Calculated properties

clean Ru(0001), reaction CCTBA → C12H9Co2O6* + H* (by C-H scission; CCTBA = dicobalt hexacarbonyl tert-butylacetylene) at a full inhibitor layer of (dimethylamino)trimethylsilane (bound by SiMe3(NMe2) → SiC5H14N* + ½ H2; 1.9 per nm²), 1.57 nm² cell | optB88-vdW//r²SCAN+rVV10 (remark: not checked against measurements; other bonds change too; the inhibitors move aside, over an unknown barrier) | reaction energy (from the separated reactants to the adsorbed products) -2.40 eV
bare TiN(100), reaction 2 PC6H6O3* → PC6H6O2* + PC6H5O3* + HO* at a full inhibitor layer of phenylphosphonic acid (bound by PhPO3H2 → PC6H6O3* + ½ H2; 4.5 per nm²), 1.78 nm² cell | rev-vdW-DF2//r²SCAN+rVV10 (remark: r2SCAN+rVV10 missed its lab check on layers' densities and losses; other bonds change too; the products may lie far above their lowest places) | reaction energy (to the adsorbed products) 1.38 eV